Calculated properties

Q: What does MACE-MPA-0 (machine-learned potential) give for Ba2Au3 (R-3m)?
A: The B0 is 32 GPa.

Q: What does r²SCAN give for lithium silver lead iodide (LiAgPb2I6) (R3, no. 146)?
A: The softest optical mode frequency at q = 0 (negative if unstable) is 30.47 cm^-1, the average high-frequency dielectric constant is 5.503 and the zero-frequency electronic refractive index (directional average) is 2.346.

Task: estimate the r²SCAN result for magnesium nitride (Mg3N2) (R-3c, no. 167) ([0001] axis strained by +1%, remaining dimensions unchanged).
Answer: energy relative to the unstrained structure 0.715 meV/atom and σ_uniaxial (tensile > 0) 2.119 GPa

Task: estimate the r²SCAN result for Ca2Os2Ge2C (C2/m, no. 12) (sheared by +2.4% between the [010] and [001] axes) (remark: without LO-TO splitting).
Answer: top zone-centre optical mode 936 cm^-1